First-principles data

We ran HSE06, as a correction to r²SCAN on the (100) face of orthorhombic SnHfO4 in Cmmm and found that its E_vac − EC (HSE06) is 4.54 eV and its IP (HSE06) is 8.66 eV.

We ran r2SCAN on Zr3Tc2Al in P-3m1 and found that its D_calc is 7.56 g/cm³, its E_hull (compound itself excluded from the hull) is 5 meV per atom, its energy of cohesion is 6.02 eV per atom and its total density of states (TDOS) at EF is 0.42 per eV per atom.

When a B interstitial (B(i)) in tetragonal WRh2O6 in P42/mnm is calculated with PBEsol, the B binding energy (one added atom) is 0.92 eV, the volume occupied by a single inserted B atom is 9.5 Å³ and the Δμ_tot of the cell upon incorporation of a single B atom is 0.76 Bohr magnetons.

When orthorhombic Ga2PdHf in Pnma is calculated with r2SCAN, the net spin moment is 0.0 μB per atom.

We ran r2SCAN on tetragonal Co2LaGe2 in I4/mmm and found that its elongation of the equilibrium crystal shape is 1, its flatness of the equilibrium crystal shape is 1.45, its surface energy weighted by Wulff facet area fractions is 1.25 J/m², its formation energy of a 5 nm nanoparticle is -0.357 eV per atom and its Wulff shape sphericity Ψ is 0.91.

When RbNdSe2 in R-3m is calculated with the study of doping limits (r²SCAN+rVV10, against HSE06's band edges), the EC − EF at the n-type doping limit is -0.69 eV and the E_pin(p-type) − E_VBM is 0.06 eV.

We ran HSE06 on monoclinic WNb7Li24O32 in Cm and found that its calculated bandgap energy is 1.7 eV.

When hexagonal Al2PtHf6 in P-62m is calculated with r2SCAN, the shear modulus G is 71 GPa and the E-modulus is 181 GPa.